formula	space group	case	functional	remark	result
Ti6PtTe2	P-62m	-	HSE06	doubtful: it includes the strain energy of another functional's geometry	E_f -0.65 eV/atom
Pd5Se8	I-4m2, tetragonal	neutral selenium monovacancy (V_Se) (3-fold site), supercell size: 26 atoms, chemical potential limit: Pd-rich	OFR2	doubtful: it includes the strain energy of another functional's geometry	defect formation enthalpy ΔHf 0.53 eV
Ta4SnC2As	P-6m2	-	rev-vdW-DF2	-	D(E) averaged from about 0.2 eV below to about 0.2 eV above EF 0.383 states/eV per atom
ScIBr	P21/m, monoclinic	-	HSE06+D3(BJ)	-	calculated band gap Eg 0.00 eV